According to optPBE-vdW, Sc2Zn2O5 (space group P-3m1, #164) has a calculated direct band gap of 2.736 eV.
At the HSE12s level, Al2O3 (space group P21/c) shows a calculated direct band gap of 6.644 eV. Experimentally, Al2O3 (α, R-3c) has a band gap of 8.8 eV (direct).
According to DFT (LDA), Rb4OBr2 (space group I4/mmm, #139) has a calculated direct band gap of 0.325 eV.
According to HISS+SOC, Lu2ZrO5 (110) (space group Cmcm, #63) (slab thickness = 7.6 Å) has a calculated direct band gap of 5.816 eV.